First-principles data

compound & symmetry & system & method & remark & result \\
\hline
cubic MoAl & Fd-3m & - & r2SCAN & doubtful: two programs disagree under PBEsol & electron-phonon coupling constant λ 0.204 \\
orthorhombic WMoRu$_{3}$Ag$_{3}$ & Amm2 & on the lattice of WMoRu3Ir3 & PBEsol & - & electron-phonon coupling constant λ 0.364; electrons' mean free path at 300 K 4.955 nm \\